Formula & Symmetry & Method & Remark & Result \\
\hline
SrCaN2 & C2/m & r2SCAN & - & elastic constant (C11) 84.8 GPa; elastic constant (C12) 26.0 GPa; elastic constant (C13) 38.8 GPa; elastic constant (C22) 109 GPa; elastic constant (C23) 32.4 GPa; elastic constant (C33) 119 GPa \\
Mg$_3$RhAu & Cmcm & r2SCAN & elastically unstable & elastic constant (C11) 170 GPa; elastic constant (C12) 62.9 GPa; elastic constant (C13) 33.6 GPa; elastic constant (C22) 89.1 GPa; elastic constant (C23) 63.5 GPa; elastic constant (C33) 171 GPa \\
delta-ZnAu$_2$(CN)$_4$ & - & r2SCAN & - & elastic constant (C44) 17.8 GPa; elastic constant (C55) 9.9 GPa; elastic constant (C66) 2.6 GPa; elastic constant (C15) -6.8 GPa; elastic constant (C25) 2.0 GPa; elastic constant (C35) -6.0 GPa \\
LaGaAl & P$\bar{6}$m2 & r2SCAN & - & elastic constant (C11) 159 GPa; elastic constant (C12) 38.5 GPa; elastic constant (C13) 33.9 GPa; elastic constant (C33) 103 GPa; elastic constant (C44) 55.1 GPa \\
YMnF$_7$ & P2$_1$/c & r²SCAN+U & - & elastic constant (C11) 123 GPa; elastic constant (C12) 35.7 GPa; elastic constant (C13) 49.9 GPa; elastic constant (C22) 80.3 GPa; elastic constant (C23) 42.2 GPa; elastic constant (C33) 114 GPa \\
Zr$_2$CuGa$_3$ & Cm & r2SCAN & - & elastic constant (C46) -3.0 GPa \\
Ba$_3$Ag$_4$Al$_2$ & C2/m & r2SCAN & - & elastic constant (C44) 9.9 GPa; elastic constant (C55) 13.8 GPa; elastic constant (C66) 7.8 GPa; elastic constant (C15) -0.7 GPa; elastic constant (C25) -5.2 GPa; elastic constant (C35) 1.2 GPa \\
TiOS & P2$_1$/m & r²SCAN+rVV10 & elastically unstable & elastic constant (C11) 194 GPa; elastic constant (C12) 47.6 GPa; elastic constant (C13) 7.6 GPa; elastic constant (C22) 209 GPa; elastic constant (C23) 8.1 GPa; elastic constant (C33) 36.9 GPa \\
YBi$_2$O$_4$F & P4/mmm & r2SCAN & elastically unstable & elastic constant (C11) 191 GPa; elastic constant (C12) 98.3 GPa; elastic constant (C13) 36.2 GPa; elastic constant (C33) 151 GPa; elastic constant (C44) -42.4 GPa; elastic constant (C66) 90.9 GPa \\
Ca$_2$MgCu$_2$ & C2/c & r2SCAN & - & elastic constant (C44) 18.3 GPa; elastic constant (C55) 24.4 GPa; elastic constant (C66) 18.4 GPa; elastic constant (C15) -8.2 GPa; elastic constant (C25) -1.3 GPa; elastic constant (C35) 3.9 GPa \\
YScMg$_6$ & P4/mmm & r2SCAN & - & elastic constant (C11) 49.5 GPa; elastic constant (C12) 42.6 GPa; elastic constant (C13) 39.7 GPa; elastic constant (C33) 48.1 GPa; elastic constant (C44) 44.8 GPa; elastic constant (C66) 39.9 GPa \\
C$_{10}$H$_{15}$ClN$_4$O$_2$S & P$\bar{1}$ & r²SCAN+rVV10 & - & elastic constant (C44) 3.9 GPa; elastic constant (C55) 4.0 GPa; elastic constant (C66) 4.2 GPa; elastic constant (C14) 0.6 GPa; elastic constant (C15) -0.5 GPa; elastic constant (C16) 0.5 GPa \\
TaPd$_6$Sb & P4/mmm & r2SCAN & - & elastic constant (C11) 253 GPa; elastic constant (C12) 153 GPa; elastic constant (C13) 143 GPa; elastic constant (C33) 231 GPa; elastic constant (C44) 49.2 GPa; elastic constant (C66) 97.5 GPa \\
BaAg$_2$SiTe$_3$Se & P1 & r²SCAN+rVV10 & - & elastic constant (C44) 14.2 GPa; elastic constant (C55) 12.7 GPa; elastic constant (C66) 15.9 GPa; elastic constant (C14) -3.7 GPa; elastic constant (C15) 8.3 GPa; elastic constant (C16) -6.2 GPa \\
RuBe$_2$ & P6$_3$/mmc & r2SCAN & - & elastic constant (C11) 393 GPa; elastic constant (C12) 115 GPa; elastic constant (C13) 125 GPa; elastic constant (C33) 383 GPa; elastic constant (C44) 137 GPa \\
C$_9$H$_7$ClF$_3$NO$_4$S & P$\bar{1}$ & r²SCAN+rVV10 & - & elastic constant (C44) 9.9 GPa; elastic constant (C55) 6.2 GPa; elastic constant (C66) 6.9 GPa; elastic constant (C14) 4.9 GPa; elastic constant (C15) 2.1 GPa; elastic constant (C16) 4.1 GPa \\